Task: estimate the GGA-PBE result for rhombohedral C₅GeSi₅Sn in No. 146.
Answer: ε(0) 12.8

Task: estimate the GGA-PBE result for orthorhombic MoSi₄Ti in No. 38 (+1% biaxial strain in the (001) plane).
Answer: N(E) within ~0.2 eV of E_F 0.649 states/eV per atom, energy difference ΔE with respect to the unstrained lattice 2.233 meV/atom and avg. in-plane stress (+ = tension) 2.029 GPa

Q: What does HSE give for tetragonal Al₂BaHfO₆ in No. 123?
A: The theoretical bandgap energy is 3.52 eV.

Q: What does PBEsol+D3(BJ) give for beta-InSe?
A: The compression modulus is 34 GPa.
Experimentally, InSe (phase not stated) has a bulk modulus of 24 GPa.